Computed values

We ran DFT-PBEsol on Ag1 Al5 Ga1 (P4/mmm, tetragonal) and found that its lowest optical phonon frequency at Γ (imaginary shown as negative) is 75.17 cm⁻¹, its phonon-limited basal-plane resistivity at 300 K is 8.302 uOhm cm, its phonon contribution to the c-axis resistivity at 300 K is 12.00 uOhm cm, its dimensionless electron–phonon coupling λel-ph is 0.745 and its electron mean free path at 300 K is 8.072 nm.

When TeS2 (R-3m) (-3% biaxial strain in the (0001) plane) is calculated with r²SCAN+D3(BJ), the lowest optical phonon frequency at Γ (imaginary shown as negative) is 75.99 cm⁻¹.